crystal  space group  case  functional  specific surface energy [J/m^2]
(11-20) RbPdF$_6$ surface  No. 166  7.7 Å film  PET-MAD-S 1.6 (machine-learned potential)  0.14